Sr2MoWO6 in P-1, No. 2 by BEEF-vdW (remark: doubtful: the cell and its end members may not have kept one structure) => mixing energy relative to SrMoO3 and SrWO3 in the C2/m structure -18.75 meV atom⁻¹